Simulation summary

Mn<sub>5</sub>Sc<sub>3</sub>Ti<sub>4</sub>O<sub>16</sub> (P2/m) by r²SCAN => mass per unit volume 4.37 g/cm3, formation energy with respect to competing phases 55 meV per atom, E<sub>coh</sub> 6.22 eV/atom, D(E<sub>F</sub>) 0.20 per eV per atom
Sn<sub>2</sub>TeI<sub>2</sub> (P2<sub>1</sub>/m) by r²SCAN+rVV10 => mass per unit volume 5.38 g/cm3, formation energy with respect to competing phases 23 meV per atom, E<sub>coh</sub> 2.84 eV/atom
Mn<sub>15</sub>RuN<sub>16</sub> (Im-3m) by r²SCAN => mass per unit volume 6.48 g/cm3, formation energy with respect to competing phases 39 meV per atom, E<sub>coh</sub> 4.62 eV/atom, D(E<sub>F</sub>) 0.31 per eV per atom
KSc<sub>3</sub>In<sub>2</sub>Se<sub>6</sub> (C2/m) by r²SCAN+rVV10 => mass per unit volume 4.82 g/cm3, formation energy with respect to competing phases 20 meV per atom, E<sub>coh</sub> 4.47 eV/atom
Pt4Ag4Ga (P-3m1) by r²SCAN => mass per unit volume 14.15 g/cm3, formation energy with respect to competing phases 32 meV per atom, E<sub>coh</sub> 4.32 eV/atom, D(E<sub>F</sub>) 0.37 per eV per atom
GaSbO<sub>4</sub> (I4<sub>1</sub>md) by r²SCAN => mass per unit volume 6.58 g/cm3, formation energy with respect to competing phases -102 meV per atom, E<sub>coh</sub> 4.59 eV/atom [experimental value: GaSbO4 (tetragonal, P42/mnm): density = 6.57 g/cm³ (powder, from lattice parameters, X-ray density)]
CsCuHfSe2S (Cmcm) by r²SCAN => mass per unit volume 6.13 g/cm3, formation energy with respect to competing phases -3 meV per atom, E<sub>coh</sub> 4.53 eV/atom
Be4AlC2N (P3m1) by r²SCAN+rVV10 => mass per unit volume 2.73 g/cm3, formation energy with respect to competing phases 70 meV per atom, E<sub>coh</sub> 5.51 eV/atom
Si<sub>3</sub>PH (P3m1) by r²SCAN+rVV10 => mass per unit volume 2.05 g/cm3, formation energy with respect to competing phases 79 meV per atom, E<sub>coh</sub> 4.07 eV/atom
WTc<sub>3</sub>C<sub>2</sub> (P6<sub>3</sub>/mmc) by r²SCAN => mass per unit volume 12.02 g/cm3, formation energy with respect to competing phases 47 meV per atom, E<sub>coh</sub> 7.05 eV/atom, D(E<sub>F</sub>) 0.48 per eV per atom
MgCo3B2 (P6/mmm) by r²SCAN => mass per unit volume 6.22 g/cm3, formation energy with respect to competing phases 24 meV per atom, E<sub>coh</sub> 4.89 eV/atom, D(E<sub>F</sub>) 0.26 per eV per atom
Zr<sub>3</sub>Nb<sub>2</sub>Ga<sub>3</sub> (P6<sub>3</sub>/mcm) by r²SCAN => mass per unit volume 7.35 g/cm3, formation energy with respect to competing phases -9 meV per atom, E<sub>coh</sub> 5.38 eV/atom, D(E<sub>F</sub>) 0.44 per eV per atom